Simulation summary

Crystal	Case	Method	Ionization potential [eV]
F4 K1 Y1	(112̄0)-cut slab, approximately 8 Å thick, indexed in the ordered unit cell, with Cs on the outermost K sites	HSE06@PBE	9.12